Computed values

Formula, Space group, Method, Result
CsYTeSe, R3m, PBEsol, shear modulus (VRH average) 19.21 GPa; aggregate Young's modulus Y (VRH) 48.40 GPa; c11 55.96 GPa; c12 20.85 GPa; c13 20.36 GPa
Sc2In2Al3N7, R3m, PET-OMat-S (machine-learned potential), shear modulus (VRH average) 124.5 GPa; aggregate Young's modulus Y (VRH) 308.6 GPa; c11 384.3 GPa; c12 126.4 GPa; c13 76.74 GPa; c33 445.6 GPa
Al2Ga2TeSSe4, Pm, rVV10, shear modulus (VRH average) 17.89 GPa; aggregate Young's modulus Y (VRH) 46.41 GPa; highest phonon frequency at q = 0 for the cell used in the calculation 359.4 cm⁻¹; mixing enthalpy with respect to R3m AlGaSSe2 and R3m AlGaTeSe2 13.47 meV atom⁻¹; Poisson's ratio from the Hill-averaged bulk and shear moduli 0.297
AgHgInS3, Cm, PBEsol, shear modulus (VRH average) 15.65 GPa; aggregate Young's modulus Y (VRH) 43.29 GPa; Poisson's ratio from the Hill-averaged bulk and shear moduli 0.383; isotropic aggregate V_P 3.737 km/s; S-wave velocity of the polycrystalline material 1.630 km/s; Debye temperature from elastic constants 188.9 K
MnCr2CuN, P4/mmm, MACE-MPA-0 (machine-learned potential), shear modulus (VRH average) 93.76 GPa; aggregate Young's modulus Y (VRH) 238.0 GPa; c11 395.7 GPa; c12 119.7 GPa; c13 95.44 GPa; c33 211.2 GPa
MgCdO2, R3m, PBEsol, shear modulus (VRH average) 28.38 GPa; aggregate Young's modulus Y (VRH) 78.28 GPa; c11 149.5 GPa; c12 78.48 GPa; c13 79.52 GPa
SrAu4Ag, F-43m, PBEsol, shear modulus (VRH average) 34.34 GPa; aggregate Young's modulus Y (VRH) 93.25 GPa; c11 145.4 GPa; c12 90.93 GPa; c44 40.12 GPa; intraband plasma frequency ω_p (isotropic average) 4.482 eV
Sr2CoIrIn4, Amm2, PET-OMat-S (machine-learned potential), shear modulus (VRH average) 22.78 GPa; aggregate Young's modulus Y (VRH) 58.90 GPa; highest phonon frequency at q = 0 for the cell used in the calculation 158.7 cm⁻¹; mixing enthalpy with respect to Cmcm SrIrIn2 and Cmcm SrCoIn2 7.129 meV atom⁻¹; Poisson's ratio from the Hill-averaged bulk and shear moduli 0.293; isotropic aggregate V_P 3.215 km/s
Zr2AuZn, Pmmm, PET-OMat-S (machine-learned potential), shear modulus (VRH average) 38.63 GPa; aggregate Young's modulus Y (VRH) 103.8 GPa; Poisson's ratio from the Hill-averaged bulk and shear moduli 0.343; isotropic aggregate V_P 4.101 km/s; S-wave velocity of the polycrystalline material 2.006 km/s; Debye temperature from elastic constants 250.4 K
Ga6N2SbAs3, P1, PET-OMAD-S (machine-learned potential), shear modulus (VRH average) 47.33 GPa; aggregate Young's modulus Y (VRH) 119.0 GPa; highest phonon frequency at q = 0 for the cell used in the calculation 573.0 cm⁻¹; mixing enthalpy with respect to Imm2 Ga3NAs2 and Imm2 Ga3NSb2 12.34 meV atom⁻¹; Poisson's ratio from the Hill-averaged bulk and shear moduli 0.257; isotropic aggregate V_P 5.000 km/s
In4GaSb5, I-4, PET-OMat-S (machine-learned potential), shear modulus (VRH average) 18.59 GPa; aggregate Young's modulus Y (VRH) 47.91 GPa; c11 58.01 GPa; c12 25.03 GPa; c13 30.01 GPa; c33 53.82 GPa
Mg2SeTe, P4/mmm, PBEsol, shear modulus (VRH average) 37.25 GPa; aggregate Young's modulus Y (VRH) 91.61 GPa; c11 106.2 GPa; c12 33.98 GPa; c13 28.74 GPa
KMg4Sb3, R-3m, MACE-MPA-0+D3(BJ) (machine-learned potential), shear modulus (VRH average) 16.27 GPa; aggregate Young's modulus Y (VRH) 41.45 GPa; c11 59.03 GPa; c12 30.84 GPa; c13 17.19 GPa; c33 38.42 GPa
BaCaMo2O8, I-4, WC, shear modulus (VRH average) 27.99 GPa; aggregate Young's modulus Y (VRH) 74.26 GPa; highest phonon frequency at q = 0 for the cell used in the calculation 887.5 cm⁻¹; Poisson's ratio from the Hill-averaged bulk and shear moduli 0.327; isotropic aggregate V_P 4.815 km/s; S-wave velocity of the polycrystalline material 2.443 km/s
Sr2Cu2PAs, P-6m2, PET-OMat-S (machine-learned potential), shear modulus (VRH average) 40.49 GPa; aggregate Young's modulus Y (VRH) 99.21 GPa; c11 138.6 GPa; c12 32.65 GPa; c13 33.52 GPa; c33 81.08 GPa
K2TiTeO6, Fm-3m, LDA+U, shear modulus (VRH average) 126.3 GPa; aggregate Young's modulus Y (VRH) 307.4 GPa; c11 375.2 GPa; c12 84.43 GPa; c44 114.9 GPa
ScSbO4, C2/m, SevenNet-l3i5 (machine-learned potential), shear modulus (VRH average) 46.53 GPa; aggregate Young's modulus Y (VRH) 125.3 GPa; Poisson's ratio from the Hill-averaged bulk and shear moduli 0.347; isotropic aggregate V_P 6.635 km/s; S-wave velocity of the polycrystalline material 3.212 km/s; Debye temperature from elastic constants 444.3 K
RhPtZnSn, Pmmm, PET-MAD-S 1.6 (machine-learned potential), shear modulus (VRH average) 55.45 GPa; aggregate Young's modulus Y (VRH) 149.1 GPa; Poisson's ratio from the Hill-averaged bulk and shear moduli 0.344; isotropic aggregate V_P 4.256 km/s; S-wave velocity of the polycrystalline material 2.074 km/s; Debye temperature from elastic constants 278.1 K
Zn4Se3Te, I-42m, Stillinger-Weber (force field), shear modulus (VRH average) 32.97 GPa; aggregate Young's modulus Y (VRH) 85.84 GPa; c11 106.7 GPa; c12 54.94 GPa; c13 55.07 GPa; c33 106.1 GPa
AlB5N6, R3, PBEsol, shear modulus (VRH average) 268.6 GPa; aggregate Young's modulus Y (VRH) 635.9 GPa; c11 728.4 GPa; c12 182.1 GPa; c13 119.4 GPa
SrAuSb, P-6m2, SevenNet-l3i5 (machine-learned potential), shear modulus (VRH average) 14.71 GPa; aggregate Young's modulus Y (VRH) 39.07 GPa; c11 87.00 GPa; c12 51.23 GPa; c13 16.38 GPa; c33 41.30 GPa
MoIrGe, F-43m, PET-MAD-S 1.6 (machine-learned potential), shear modulus (VRH average) 44.05 GPa; aggregate Young's modulus Y (VRH) 121.5 GPa; c11 206.5 GPa; c12 147.8 GPa; c44 57.82 GPa; Poisson's ratio from the Hill-averaged bulk and shear moduli 0.379
Hf2SbS, R3m, MACE-MPA-0 (machine-learned potential), shear modulus (VRH average) 47.72 GPa; aggregate Young's modulus Y (VRH) 125.3 GPa; c11 150.6 GPa; c12 72.68 GPa; c13 98.03 GPa; c33 181.2 GPa
KNa4I5, R-3m, PET-MAD-S 1.6 (machine-learned potential), shear modulus (VRH average) 10.01 GPa; aggregate Young's modulus Y (VRH) 25.06 GPa; c11 28.68 GPa; c12 9.24 GPa; c13 11.86 GPa; c33 28.57 GPa
Au2AgZn, P4/mmm, MACE-MPA-0 (machine-learned potential), shear modulus (VRH average) 19.57 GPa; aggregate Young's modulus Y (VRH) 55.25 GPa; c11 113.7 GPa; c12 95.80 GPa; c13 101.9 GPa; c33 114.0 GPa
V6MoW3, Amm2, PET-MAD-S 1.6 (machine-learned potential), shear modulus (VRH average) 55.92 GPa; aggregate Young's modulus Y (VRH) 152.3 GPa; Poisson's ratio from the Hill-averaged bulk and shear moduli 0.362; isotropic aggregate V_P 4.856 km/s; S-wave velocity of the polycrystalline material 2.257 km/s; Debye temperature from elastic constants 310.9 K
Sc8Si5C, I-4, PET-OMat-S (machine-learned potential), shear modulus (VRH average) 36.93 GPa; aggregate Young's modulus Y (VRH) 96.22 GPa; highest phonon frequency at q = 0 for the cell used in the calculation 410.2 cm⁻¹; Poisson's ratio from the Hill-averaged bulk and shear moduli 0.303; isotropic aggregate V_P 6.331 km/s; S-wave velocity of the polycrystalline material 3.368 km/s
Sr2ZnGa3, Pmm2, PET-OMAD-S (machine-learned potential), shear modulus (VRH average) 22.60 GPa; aggregate Young's modulus Y (VRH) 57.30 GPa; Poisson's ratio from the Hill-averaged bulk and shear moduli 0.267; isotropic aggregate V_P 3.772 km/s; S-wave velocity of the polycrystalline material 2.126 km/s; Debye temperature from elastic constants 241.2 K
Au3TaSe2Te2, Cmm2, PET-MAD-S 1.6 (machine-learned potential), shear modulus (VRH average) 22.25 GPa; aggregate Young's modulus Y (VRH) 57.11 GPa; Poisson's ratio from the Hill-averaged bulk and shear moduli 0.283; isotropic aggregate V_P 2.931 km/s; S-wave velocity of the polycrystalline material 1.612 km/s; Debye temperature from elastic constants 174.7 K
ZrTaNb2, Fm-3m, MACE-MPA-0 (machine-learned potential), shear modulus (VRH average) 5.19 GPa; aggregate Young's modulus Y (VRH) 15.37 GPa; c11 137.2 GPa; c12 113.0 GPa; c44 2.71 GPa; Poisson's ratio from the Hill-averaged bulk and shear moduli 0.479
Hf3NbN4, Pmm2, SevenNet-0 (machine-learned potential), shear modulus (VRH average) 118.6 GPa; aggregate Young's modulus Y (VRH) 311.2 GPa; Poisson's ratio from the Hill-averaged bulk and shear moduli 0.312; isotropic aggregate V_P 6.000 km/s; S-wave velocity of the polycrystalline material 3.139 km/s; Debye temperature from elastic constants 459.2 K
SnSi5, P3m1, GFN1-xTB (tight binding), shear modulus (VRH average) 35.61 GPa; aggregate Young's modulus Y (VRH) 92.45 GPa; c11 125.9 GPa; c12 51.24 GPa; c13 45.42 GPa; c33 152.3 GPa